Simulation summary

## Y2ScPdO (space group P4/mmm)
r2SCAN meta-GGA results
4d-projected local density of states at the Fermi level per eV per yttrium atom: 0.68
3d-projected local density of states at the Fermi level per eV per scandium atom: 0.83
4d-projected local density of states at the Fermi level per eV per palladium atom: 0.23
2p-projected local density of states at the Fermi level per eV per oxygen atom: 0.018

## K$_3$MoO$_4$ (space group #31)
r²SCAN+U shifted to the HSE06 gap results
refractive index n along [100] at λ = 589 nm: 1.82
index of refraction for b-polarized light (589 nm): 1.80
refractive index for 589 nm light polarised parallel to the c-axis: 1.80

## Co$_2$O$_9$Sr$_3$Ti (space group #5)
r²SCAN+U results
main component V$_{zz}$ of the EFG tensor at Co: 11.1 ×10²¹ V/m²
cobalt electric field gradient (EFG) asymmetry parameter: 0.04
magnitude of e²qQ/h at the Co site: 113 MHz
highest Co NQR frequency: 24.2 MHz
main component V$_{zz}$ of the EFG tensor at Ti: -1.70 ×10²¹ V/m²
titanium electric field gradient (EFG) asymmetry parameter: 0.84

## AlAu$_3$Gd$_3$Mg$_2$ (space group #38)
r2SCAN meta-GGA results
ρ × λ (worst axis): 38.7 ×10⁻¹⁶ Ω m²

## Ag$_2$BaNi$_3$ (space group #191)
r2SCAN meta-GGA results
CIELAB lightness: 78
a*: 2
b* coordinate in CIELAB colour space: 3
chroma C*: 4

## I$_6$PaSn (space group #12)
r²SCAN+rVV10 results
effective mass m$_n$* for electrons 14° away from [10$\bar{1}$]: 1.5 m_0
effective mass m$_n$* for electrons 14° away from [101]: 12 m_0

## Au$_6$Ga$_2$Sn (space group #12)
r2SCAN meta-GGA results
average Bader volume of Au: 21.5 Å³
average Bader volume of Ga: 13.0 Å³
average Bader volume of Sn: 18.1 Å³

## Cu3SnSe2S2 (space group C2)
r2SCAN meta-GGA results
3d-projected local density of states at the Fermi level per eV per copper atom: 0.56
5s-projected local density of states at the Fermi level per eV per tin atom: 0.013
5p-projected local density of states at the Fermi level per eV per tin atom: 0.047
4p-projected local density of states at the Fermi level per eV per selenium atom: 0.57
3p-projected local density of states at the Fermi level per eV per sulfur atom: 0.42

## Mg2TiRh4Ge (space group P4/mmm)
r2SCAN meta-GGA results
V/N: 14 Å3/atom

## Al$_3$Ge$_2$La$_3$Rh (space group #189)
r2SCAN meta-GGA results
Rh–Al nearest-neighbor distance: 2.72 angstrom
Al–Ge nearest-neighbor distance: 2.94 angstrom
La–Rh nearest-neighbor distance: 2.99 angstrom

## MnO$_6$SnTi (space group #102)
r²SCAN+U results
conduction-band effective mass: 1.20 m_0

## Bi$_2$Pd$_7$Pt$_2$ (space group #44)
r2SCAN meta-GGA results
absorptive part ε$_2$ of the interband dielectric function averaged from 800 to 2500 nm: 61